RPBE at r2SCAN's lattice gives the Ti-C pair (Ti_Si–C_i) in 4H-SiC (4H polytype, charge state +2, point group Cs) a length of the defect's C-C bond of 1.288 angstrom.